Calculated properties

[DFT (PBEsol)] NbO4Ru (space group Cmmm): bulk modulus B = 258 GPa
[PBE+D3(BJ)] AlCl3 (space group C2/m), sheet, 3 layers: calculated smallest valence-to-conduction band gap at the same k-point = 5.278 eV